Computed values

crystal	case	functional	remark	result
α-cristobalite SiO<sub>2</sub>(101) with 4.9 Q³ silanols/nm²	surface Si atom (bonded to 3 O, and to O of the adsorbate; 1.8 Å below the adsorbate-free surface's top heavy atom) beside reacted HCHO (turned into CH3O2 (with OH from the slab, on Si)), areal coverage of 0.61 per square nanometer	HSE06 ΔSCF on r²SCAN+rVV10 geometries	its lab check passed, but had no case like this; other products may be lower	E<sub>B</sub>(Si 2p3/2) (adsorbate-free surface E<sub>vac</sub> = 0, calibrated to one experimental line) 108.60 eV; Si 2p3/2 core-level shift with respect to the substrate line -0.09 eV
H–Si(100)(2×1) with one Si–H bond per dimer atom	surface Si atom (bonded to H and 2 Si, and to O of the adsorbate; level with the adsorbate-free surface's top heavy atom) beside reacted MoO2Cl2 (split into Cl2HMoO (with H from the slab, on Si) and O (on Si)), areal coverage of 0.85 per square nanometer	r²SCAN ΔSCF on r²SCAN+rVV10 geometries	its lab check passed, but had no case like this; other products may be lower	E<sub>B</sub>(Si 2p3/2) (adsorbate-free surface E<sub>vac</sub> = 0, calibrated to one experimental line) 104.93 eV; Si 2p3/2 core-level shift with respect to the substrate line 1.08 eV; Si 2p3/2 initial-state shift vs. the substrate line 0.43 eV; final-state contribution to the Si 2p3/2 core-level shift relative to the substrate peak 0.65 eV